First-principles data

Ca2SnZn (P21/m, No. 11) by r2SCAN meta-GGA => lightness in the CIE L*a*b* color space 80, CIE 1976 a* coordinate 2, yellowness (b*) 4, C*_ab 4
Au6HfMg5 (Immm, No. 71) by r2SCAN meta-GGA => lightness in the CIE L*a*b* color space 90, CIE 1976 a* coordinate -2, yellowness (b*) 4, C*_ab 4
AgGa4IrY2 (Amm2, No. 38) by r2SCAN meta-GGA => lightness in the CIE L*a*b* color space 76, CIE 1976 a* coordinate 0.00, yellowness (b*) 5, C*_ab 5
AgBaMg4 (Pmma, No. 51) by r2SCAN meta-GGA => lightness in the CIE L*a*b* color space 86, CIE 1976 a* coordinate 0.00, yellowness (b*) 0.00, C*_ab 0.00
Y2Al2Sn (Cmmm) by r2SCAN meta-GGA => lightness in the CIE L*a*b* color space 80, CIE 1976 a* coordinate 3, yellowness (b*) 1, C*_ab 4
La2NiPd (P21/m) by r2SCAN meta-GGA => lightness in the CIE L*a*b* color space 79, CIE 1976 a* coordinate 1, yellowness (b*) 3, C*_ab 3
YPdAs (P-62m) by r2SCAN meta-GGA => lightness in the CIE L*a*b* color space 72, CIE 1976 a* coordinate 2, yellowness (b*) 0.00, C*_ab 2
Ca2YCu (P4mm) by r2SCAN meta-GGA => lightness in the CIE L*a*b* color space 82, CIE 1976 a* coordinate 3, yellowness (b*) 11, C*_ab 12
MgRh3B (Pm-3m) by r2SCAN meta-GGA => lightness in the CIE L*a*b* color space 83, CIE 1976 a* coordinate -3, yellowness (b*) 2, C*_ab 4
InWZr2 (P4/mmm, No. 123) by r2SCAN meta-GGA => lightness in the CIE L*a*b* color space 76, CIE 1976 a* coordinate 2, yellowness (b*) -2, C*_ab 3
CaGePd2 (Pnma, No. 62) by r2SCAN meta-GGA => lightness in the CIE L*a*b* color space 76, CIE 1976 a* coordinate -3, yellowness (b*) 4, C*_ab 5
GaPtZn (Cm, No. 8) by r2SCAN meta-GGA => lightness in the CIE L*a*b* color space 88, CIE 1976 a* coordinate 0.00, yellowness (b*) 11, C*_ab 11
La3Tc4U2 (C2/m, No. 12) by r2SCAN meta-GGA => lightness in the CIE L*a*b* color space 80, CIE 1976 a* coordinate 1, yellowness (b*) 1, C*_ab 2
Sc3Au4Zn (P4/mmm) by r2SCAN meta-GGA => lightness in the CIE L*a*b* color space 77, CIE 1976 a* coordinate -1, yellowness (b*) 8, C*_ab 8
Ag3Al5 (Cm, No. 8) by r2SCAN meta-GGA => lightness in the CIE L*a*b* color space 91, CIE 1976 a* coordinate 1, yellowness (b*) -1, C*_ab 1
CrRh2O6 (P42/mnm) by r2SCAN meta-GGA => lightness in the CIE L*a*b* color space 57, CIE 1976 a* coordinate -1, yellowness (b*) -11, C*_ab 11
Ni7Sn3 (C2/m, No. 12) by r2SCAN meta-GGA => lightness in the CIE L*a*b* color space 79, CIE 1976 a* coordinate 0.00, yellowness (b*) 13, C*_ab 13
Ta3Nb4W4 (C2/m) by r2SCAN meta-GGA => lightness in the CIE L*a*b* color space 79, CIE 1976 a* coordinate 1, yellowness (b*) 2, C*_ab 2
Mg2Pd5Y (I4/mmm, No. 139) by r2SCAN meta-GGA => lightness in the CIE L*a*b* color space 76, CIE 1976 a* coordinate 2, yellowness (b*) -4, C*_ab 5
SrNiRhGa2 (I-4m2) by r2SCAN meta-GGA => lightness in the CIE L*a*b* color space 79, CIE 1976 a* coordinate 1, yellowness (b*) 5, C*_ab 5
CaCuMg3 (Cmmm, No. 65) by r2SCAN meta-GGA => lightness in the CIE L*a*b* color space 91, CIE 1976 a* coordinate 0.00, yellowness (b*) 2, C*_ab 2
MgSn3 (P63/mmc) by r2SCAN meta-GGA => lightness in the CIE L*a*b* color space 95, CIE 1976 a* coordinate -1, yellowness (b*) 1, C*_ab 1
AgLa2RuZn (P21/m, No. 11) by r2SCAN meta-GGA => lightness in the CIE L*a*b* color space 80, CIE 1976 a* coordinate 0.00, yellowness (b*) 0.00, C*_ab 0.00
Mo3Ta (Imma, No. 74) by r2SCAN meta-GGA => lightness in the CIE L*a*b* color space 81, CIE 1976 a* coordinate 1, yellowness (b*) 1, C*_ab 1
B7La2Re3 (Pcca, No. 54) by r2SCAN meta-GGA => lightness in the CIE L*a*b* color space 76, CIE 1976 a* coordinate 2, yellowness (b*) 2, C*_ab 3
Al2Mg5Sr (Immm, No. 71) by r2SCAN meta-GGA => lightness in the CIE L*a*b* color space 87, CIE 1976 a* coordinate 0.00, yellowness (b*) -2, C*_ab 2
CrHfZn4 (F-43m, No. 216) by r2SCAN meta-GGA => lightness in the CIE L*a*b* color space 79, CIE 1976 a* coordinate 3, yellowness (b*) 1, C*_ab 3
Mg4PtRh (C2/m, No. 12) by r2SCAN meta-GGA => lightness in the CIE L*a*b* color space 78, CIE 1976 a* coordinate 4, yellowness (b*) 3, C*_ab 5
Ag2AlPdSc4 (R-3m, No. 166) by r2SCAN meta-GGA => lightness in the CIE L*a*b* color space 73, CIE 1976 a* coordinate 0.00, yellowness (b*) 2, C*_ab 2
La3As2Te (P-3m1) by r2SCAN+rVV10 => lightness in the CIE L*a*b* color space 62, CIE 1976 a* coordinate -1, yellowness (b*) -2, C*_ab 2
Al5BiSr5 (P-6m2, No. 187) by r2SCAN meta-GGA => lightness in the CIE L*a*b* color space 76, CIE 1976 a* coordinate 5, yellowness (b*) -2, C*_ab 5
Y2Pt6CuB (R-3m) by r2SCAN meta-GGA => lightness in the CIE L*a*b* color space 81, CIE 1976 a* coordinate -4, yellowness (b*) 5, C*_ab 6